Compound  Symmetry  System  Method  Result
6H-Ba₃SrTa₂O₉  -  -  r2SCAN  r2SCAN-calculated ε_inf 3.73
Sr₂GaGeP  P2₁/m, No. 11  -  r2SCAN+rVV10  static dielectric constant 21.5
AlSi3C3N  C2221  -  r2SCAN+D4  volume 10.3 A^3/atom
CsTaTe₃  P6₃/mmc, No. 194  wavelength: 633, thickness: 10  r2SCAN, for the best-conducting or the mean polarisation  lowest plasmon energy for the electric field along the most conductive direction or averaged over directions 11.25 eV; ħω at interband Im ε = 1 (best-conducting or mean polarization) 0.43 eV